Calculated properties

Crystal  Space group  experimental value  Functional  Calculated band gap [eV]
TiNaS4  C2/c, no. 15  -  DD-RSH-CAM  1.9
Bi5ZnTi2Cs  Cmmm, no. 65  -  r²SCAN+rVV10  0.0
Ir2NiCo3  C2/m, no. 12  -  r2SCAN meta-GGA  0.0
MgCa3O4  Pm-3m, no. 221  -  HSE06 hybrid DFT  5.0
Li2Mg2Hg3Al2S9  P1  -  r²SCAN+rVV10  2.3
RaHfTe3  Pnma  -  HSE06 hybrid DFT  0.8
Ti3O3N2  C2/m, no. 12  -  HSE06 hybrid DFT  3.0
Be3ZnTe4  R3m, no. 160  -  r²SCAN+rVV10  2.0
ZnMg2BN3  P6_3/mmc, no. 194  -  HSE06 hybrid DFT  2.1
Cu3Y2La4P3O6  Cmc2_1, no. 36  -  HSE06 hybrid DFT  1.2
Zn11Cs8GeS16  P1, no. 1  -  HSE06 hybrid DFT  2.9
BTe  P6_3/mmc, no. 194  -  HSE06 hybrid DFT  1.6
CsCl-type InPd  -  band gap = 0 eV (B2, a metal, no gap)  r2SCAN meta-GGA  0.0
LiSn2O6H3  Pnma, no. 62  -  HSE06 hybrid DFT  4.8
Ti5Sc2O13  Cmcm, no. 63  -  DD-r²SCANH  4.7
Ta9O21(AsO4)  I-4  -  an optimally tuned hybrid with spin-orbit coupling  5.0